Simulation summary

We ran DFT (LDA) on Pca2₁ HfO2 with 6.25% La on cation sites, compensated by vacancies on 1.56% of O sites (clamped to the polar phase's (001) plane at +1% biaxial strain, in its own lowest orientation, one quasi-random Hf30La2O63 cell) (remark: not checked against measurements) and found that its smallest pseudocubic lattice constant is 4.979 angstrom, its pseudocubic lattice parameter b_pc, with a_pc ≤ b_pc ≤ c_pc is 5.053 angstrom and its longest pseudocubic axis is 5.263 angstrom.
We ran DFT-PBEsol on HfO2 in the orthorhombic Pbcn structure with 6.25% Y and 3.12% Mo substitution on the cation sublattice (stress-free, one quasi-random Hf29Y2MoO64 cell) (remark: not checked against measurements) and found that its smallest pseudocubic lattice constant is 4.924 angstrom, its pseudocubic lattice parameter b_pc, with a_pc ≤ b_pc ≤ c_pc is 5.208 angstrom and its longest pseudocubic axis is 5.724 angstrom.
We ran DFT (r2SCAN) on tetragonal (P42/nmc) ZrO2 with Sc on 12.5% of the cation sites and compensating vacancies on 3.12% of the O sites (clamped to the polar phase's (001) plane at 0% biaxial strain, in its own lowest orientation, one quasi-random Zr28Sc4O62 cell) (remark: not checked against measurements) and found that its smallest pseudocubic lattice constant is 5.074 angstrom, its pseudocubic lattice parameter b_pc, with a_pc ≤ b_pc ≤ c_pc is 5.093 angstrom and its longest pseudocubic axis is 5.251 angstrom.
When monoclinic (P21/c) Hf0.25Zr0.75O2 with Al on 6.25% of the cation sites and compensating vacancies on 1.56% of the O sites (stress-free, one quasi-random Zr23Hf7Al2O63 cell) is calculated with DFT (LDA) (remark: not checked against measurements), the smallest pseudocubic lattice constant is 5.074 angstrom, the pseudocubic lattice parameter b_pc, with a_pc ≤ b_pc ≤ c_pc is 5.130 angstrom and the longest pseudocubic axis is 5.235 angstrom.
We ran r2SCAN+rVV10 on tetragonal (P42/nmc) ZrO2 with Sr on 3.12% of the cation sites, compensating vacancies on 1.56% of the O sites and uncompensated vacancies on 1.56% of the O sites (stress-free, one quasi-random Zr31SrO62 cell) (remark: not checked against measurements) and found that its smallest pseudocubic lattice constant is 5.100 angstrom, its pseudocubic lattice parameter b_pc, with a_pc ≤ b_pc ≤ c_pc is 5.100 angstrom and its longest pseudocubic axis is 5.191 angstrom.
We ran DFT (r2SCAN) on t-Hf0.25Zr0.75O2:Mg (P42/nmc) with 6.25% Mg on the cation sublattice and 3.12% charge-compensating V_O on the O sublattice (stress-free, one quasi-random Zr23Hf7Mg2O62 cell) (remark: not checked against measurements; the tetragonal cell has distorted in this method) and found that its smallest pseudocubic lattice constant is 5.093 angstrom, its pseudocubic lattice parameter b_pc, with a_pc ≤ b_pc ≤ c_pc is 5.097 angstrom and its longest pseudocubic axis is 5.179 angstrom.
When non-polar orthorhombic (Pbcn) HfO2 with C on 3.12% of the anion sites and compensating vacancies on 3.12% of the O sites (stress-free, Hf32C2O60 cell) is calculated with DFT-PBEsol (remark: not checked against measurements), the smallest pseudocubic lattice constant is 4.965 angstrom, the pseudocubic lattice parameter b_pc, with a_pc ≤ b_pc ≤ c_pc is 5.211 angstrom and the longest pseudocubic axis is 5.673 angstrom.
When Pca2₁ HfO2 with 6.25% Ba on cation sites, compensated by vacancies on 3.12% of O sites (clamped to the polar phase's (001) plane at 0% biaxial strain, in its own lowest orientation, one quasi-random Hf30Ba2O62 cell) is calculated with r2SCAN+rVV10 (remark: not checked against measurements), the smallest pseudocubic lattice constant is 5.013 angstrom, the pseudocubic lattice parameter b_pc, with a_pc ≤ b_pc ≤ c_pc is 5.103 angstrom and the longest pseudocubic axis is 5.278 angstrom.
When Hf0.5Zr0.5O2 (Pca2₁) (clamped to the polar phase's (011) plane at -1% biaxial strain, in its own lowest orientation, one quasi-random Hf16Zr16O64 cell) is calculated with DFT-PBEsol (remark: not checked against measurements), the smallest pseudocubic lattice constant is 5.037 angstrom, the pseudocubic lattice parameter b_pc, with a_pc ≤ b_pc ≤ c_pc is 5.051 angstrom and the longest pseudocubic axis is 5.190 angstrom.
We ran r2SCAN+rVV10 on the antipolar Pbca phase of ZrO2 with Al and V substituted on 6.25% and 6.25% of the cation sites, respectively (stress-free, one quasi-random Zr28Al2V2O64 cell) (remark: not checked against measurements) and found that its smallest pseudocubic lattice constant is 4.979 angstrom, its pseudocubic lattice parameter b_pc, with a_pc ≤ b_pc ≤ c_pc is 5.053 angstrom and its longest pseudocubic axis is 5.210 angstrom.
When (Sc, W)-codoped t-ZrO2 (P42/nmc) with dopants on 12.5% and 6.25% of cation sites, respectively (stress-free, one quasi-random Zr26Sc4W2O64 cell) is calculated with DFT-PBEsol (remark: not checked against measurements), the smallest pseudocubic lattice constant is 5.057 angstrom, the pseudocubic lattice parameter b_pc, with a_pc ≤ b_pc ≤ c_pc is 5.078 angstrom and the longest pseudocubic axis is 5.181 angstrom.
When polar orthorhombic (Pca21) Hf0.5Zr0.5O2 with Sr on 3.12% of the cation sites and compensating vacancies on 1.56% of the O sites (clamped to the polar phase's (001) plane at 0% biaxial strain, in its own lowest orientation, one quasi-random Zr16Hf15SrO63 cell) is calculated with DFT-PBEsol (remark: not checked against measurements), the smallest pseudocubic lattice constant is 5.040 angstrom, the pseudocubic lattice parameter b_pc, with a_pc ≤ b_pc ≤ c_pc is 5.080 angstrom and the longest pseudocubic axis is 5.253 angstrom.
When the antipolar Pbca phase of HfO2 with La and Nb substituted on 6.25% and 6.25% of the cation sites, respectively (clamped to the polar phase's (001) plane at 0% biaxial strain, in its own lowest orientation, one quasi-random Hf28La2Nb2O64 cell) is calculated with DFT (LDA) (remark: not checked against measurements), the smallest pseudocubic lattice constant is 4.991 angstrom, the pseudocubic lattice parameter b_pc, with a_pc ≤ b_pc ≤ c_pc is 5.017 angstrom and the longest pseudocubic axis is 5.203 angstrom.
We ran DFT (LDA) on the P42/nmc tetragonal polymorph of HfO2 with 3.12% of the anion sites substituted by N and 3.12% by H (stress-free, Hf32O60N2H2 cell) (remark: not checked against measurements) and found that its smallest pseudocubic lattice constant is 5.003 angstrom, its pseudocubic lattice parameter b_pc, with a_pc ≤ b_pc ≤ c_pc is 5.003 angstrom and its longest pseudocubic axis is 5.093 angstrom.
When HfO2:Ba,W (3.12 and 3.12 cat%, respectively) in the monoclinic P21/c phase (stress-free, one quasi-random Hf30BaWO64 cell) is calculated with DFT (r2SCAN) (remark: not checked against measurements), the smallest pseudocubic lattice constant is 5.140 angstrom, the pseudocubic lattice parameter b_pc, with a_pc ≤ b_pc ≤ c_pc is 5.203 angstrom and the longest pseudocubic axis is 5.298 angstrom.
When antipolar o-Hf0.5Zr0.5O2 (Pbca) with Ce substituted at 12.5% of the cation sites (clamped to the polar phase's (111) plane at -2% biaxial strain, in its own lowest orientation, one quasi-random Hf14Zr14Ce4O64 cell) is calculated with DFT (r2SCAN) (remark: not checked against measurements), the smallest pseudocubic lattice constant is 5.059 angstrom, the pseudocubic lattice parameter b_pc, with a_pc ≤ b_pc ≤ c_pc is 5.109 angstrom and the longest pseudocubic axis is 5.248 angstrom.